Calculated properties

Task: estimate the LDA on r2SCAN+rVV10 geometries result for a shorted capacitor of polar (Pca21) Hf0.5Zr0.5O2 (111) between Ru(0001) electrodes (6 cation planes thick, ordered alloy, hcp Ru strained to fit the film, abrupt single-domain model, polarization counted from cubic fluorite, with Pt in place of the metal of the electrode's first plane at its top interface, polarized toward the top interface) (remark: not checked against measurements).
Answer: modification-induced shift of the top electron barrier height relative to the unmodified interface 0.08 eV